[PBEsol] orthorhombic TiPtNi2Si8 (space group #65): calculated density = 5.583 g/cc, mean nearest-neighbor separation = 2.368 Å, a = 7.296 Å, b-axis length = 12.83 Å, c-axis lattice parameter = 3.718 Å, avg. NN distance at the Pt site (8 neighbors) = 2.571 Å